First-principles data

Crystal  Symmetry  System  Method  Remark  Result
triclinic Mg5Zn4Al4  P-1  neutral Zn-on-Mg antisite (Zn_Mg) (4-fold site), calculated in a cell of 26 atoms  DFT-r2SCAN  -  density of states within about 0.4 eV of the Fermi level 0.365 states/eV per atom
tetragonal BaPdSn3  I4mm  -  BEEF-vdW  -  density of states within about 0.4 eV of the Fermi level 0.358 states/eV per atom
IrSn2  Fm-3m  -  DFT-PBEsol  -  density of states within about 0.4 eV of the Fermi level 0.433 states/eV per atom
orthorhombic Ca2Rh4InGa3  C222  -  DFT-PBEsol  -  density of states within about 0.4 eV of the Fermi level 0.410 states/eV per atom
Hf3TiAs4  P3m1  -  HSE12s  -  density of states within about 0.4 eV of the Fermi level 0.282 states/eV per atom
tetragonal Cr4AgZnSe8  I-4m2  Se-site I (I_Se) (next to 1 Ag and 3 Cr), 1/16 substitution  DFT-r2SCAN  -  density of states within about 0.4 eV of the Fermi level 0.241 states/eV per atom; spin polarisation near the Fermi level 53.66 %; net spin moment of the cell 23.13 μB; largest spin moment on one atom 3.056 μB
trigonal ZrPt2S2Te4  P3m1  -  r2SCAN+rVV10  -  density of states within about 0.4 eV of the Fermi level 0.384 states/eV per atom
Ca2Pd4AlGe3  P-4m2  neutral Pd vacancy (site 3 of 3), 30-atom cell  DFT-HSE06  -  density of states within about 0.4 eV of the Fermi level 0.410 states/eV per atom
hexagonal ScIr6Si4  P-6m2  neutral Ir-site vacancy (V_Ir) (11-fold site), calculated in a cell of 33 atoms  DFT-r2SCAN  -  density of states within about 0.4 eV of the Fermi level 0.324 states/eV per atom
tetragonal Cu8Ni4In3Sn  I4mm  -  DFT-PBEsol  -  density of states within about 0.4 eV of the Fermi level 0.436 states/eV per atom; highest zone-centre vibration of the computed cell 239.5 cm⁻¹; energy of mixing from Cu2NiSn and Cu2NiIn in the P4/nmm structure -0.441 meV/atom
tetragonal ZnV2O4  I41/amd  Zn-site Si (Si_Zn), 1/4 substitution  DFT-r2SCAN  not the ground state; doubtful  density of states within about 0.4 eV of the Fermi level 0.336 states/eV per atom; spin polarisation near the Fermi level 45.82 %; net spin moment of the cell 12.04 μB; largest spin moment on one atom 2.000 μB
tetragonal Hf2Fe2IrRhAl2  P-4m2  -  N12  -  density of states within about 0.4 eV of the Fermi level 0.234 states/eV per atom
tetragonal VPt12Pd3  P4/mmm  -  HSEsol  -  density of states within about 0.4 eV of the Fermi level 0.935 states/eV per atom
orthorhombic Ba3Sr2Pd  Immm  Pd-site In (In_Pd), 16.7% In doping  DFT-r2SCAN  -  density of states within about 0.4 eV of the Fermi level 1.090 states/eV per atom
hexagonal Hf2TiAl3  P63/mmc  -  DFT-r2SCAN  -  density of states within about 0.4 eV of the Fermi level 0.829 states/eV per atom
cubic IrRh7  Fm-3m  neutral Ir-site vacancy (V_Ir), calculated in a cell of 32 atoms  DFT-PBEsol  -  density of states within about 0.4 eV of the Fermi level 1.289 states/eV per atom
CuAl2-type Ta2Ni  -  Ni-site Li (Li_Ni), 12.5% Li doping  DFT-HSE06  -  density of states within about 0.4 eV of the Fermi level 0.701 states/eV per atom
CaPt7Bi2P2  I4/mmm  neutral P vacancy, 24-atom cell  DFT-r2SCAN  -  density of states within about 0.4 eV of the Fermi level 0.398 states/eV per atom
Ca2InGaPN  Imm2  -  MGGAC  -  density of states within about 0.4 eV of the Fermi level 0.168 states/eV per atom
trigonal ZrTi2Te6  P-31m  -  vdW-DF3-opt2  -  density of states within about 0.4 eV of the Fermi level 0.502 states/eV per atom
trigonal Fe2Si3  P-3m1  Fe-site Al (Al_Fe), 1/18 substitution  TM  -  density of states within about 0.4 eV of the Fermi level 0.531 states/eV per atom
triclinic Sc3Pt7Si4  P-1  Sc-site Nb (Nb_Sc) (16-fold site), 1/6 substitution  DFT-HSE06  -  density of states within about 0.4 eV of the Fermi level 0.359 states/eV per atom
tetragonal Ca3Ni2O6  I4/mmm  -  BEEF-vdW  -  density of states within about 0.4 eV of the Fermi level 0.364 states/eV per atom; spin polarisation near the Fermi level 26.84 %; largest spin moment on one atom 0.628 μB
La2Ni4GeSi3  P-4m2  neutral Ni vacancy (site 1 of 3), 30-atom cell  r2SCAN+rVV10  -  density of states within about 0.4 eV of the Fermi level 0.565 states/eV per atom
A15 Mo3Ir  -  -  r2SCAN+rVV10  -  density of states within about 0.4 eV of the Fermi level 1.039 states/eV per atom
famatinite (Cu3SbS4)  -  -  BEEF-vdW  -  density of states within about 0.4 eV of the Fermi level 0.376 states/eV per atom
V7Co6  R-3m  -  r2SCAN+rVV10  -  density of states within about 0.4 eV of the Fermi level 1.110 states/eV per atom
tetragonal BaLaTi2O6  P4/mmm  -  TASK  -  density of states within about 0.4 eV of the Fermi level 0.279 states/eV per atom
VRuMo2O10  P4  neutral Mo vacancy, 28-atom cell  r2SCAN+rVV10  -  density of states within about 0.4 eV of the Fermi level 0.155 states/eV per atom; spin polarisation near the Fermi level 59.42 %; net spin moment of the cell 1.983 μB; largest spin moment on one atom 0.367 μB
Pd3Ni  C2/m  Pt substituting for Pd (site 1 of 3), 1 in 24  N12  -  density of states within about 0.4 eV of the Fermi level 1.591 states/eV per atom; spin polarisation near the Fermi level -36.60 %; net spin moment of the cell 12.09 μB; largest spin moment on one atom 0.752 μB
tetragonal ordered Hf0.75Ti0.25N  P4/mmm  N-site O (O_N) (next to 2 Hf and 4 Ti), 1/16 substitution  HSEsol  -  density of states within about 0.4 eV of the Fermi level 0.286 states/eV per atom
orthorhombic Cu2ZnAlGa  Fmm2  -  OFR2  -  density of states within about 0.4 eV of the Fermi level 0.263 states/eV per atom